First-principles data

formula; space group; system; theory; remark; surface energy [J/m²]
MgNi4P2; R-3m, no. 166; (11-20) facet, t_film = 3.8 Å; r2SCAN+rVV10; -; 1.69
LiCl; P42/mnm; (110) surface, 11.6 Å film; MACE-MPA-0 (machine-learned potential); -; 0.60
Y2CuO4; Cmce, no. 64; (110) facet, t_film = 4.9 Å; r2SCAN meta-GGA; -; 1.77
SrZn2Al5; Immm, no. 71; (010) facet, t_film = 14.6 Å; HSE06 hybrid DFT; doubtful: it includes the strain energy of another functional's geometry; 0.88
Au6GeBi2; P-3m1; (0001) surface, 11.6 Å film; DFT (PBEsol); -; 0.76
FeCo2Pt; I-4m2, no. 119; (100) facet, t_film = 7.2 Å; EAM (force field); -; 2.41
Sc2RuZn4; P4/nmm, no. 129; (100) facet, t_film = 10.0 Å; PET-OMat-S (machine-learned potential); -; 1.31
VCo8; I4/mmm, no. 139; (110) facet, t_film = 10.4 Å; MACE-MPA-0 (machine-learned potential); -; 2.68
CsHg2GaTe4; I222; (001) surface, 14.1 Å film; r2SCAN+D4+SOC; doubtful: it includes the strain energy of another functional's geometry; 0.18
TiRh4Al5; P4/mmm, no. 123; (110) facet, t_film = 4.2 Å; HSE06 hybrid DFT; doubtful: it includes the strain energy of another functional's geometry; 2.09
Sc4PtIn3; P4/mmm, no. 123; (110) facet, t_film = 11.4 Å; AM05; doubtful: it includes the strain energy of another functional's geometry; 1.19
Pd5Au; C2/m, no. 12; (010) facet, t_film = 8.3 Å; HSE12s; doubtful: it includes the strain energy of another functional's geometry; 1.43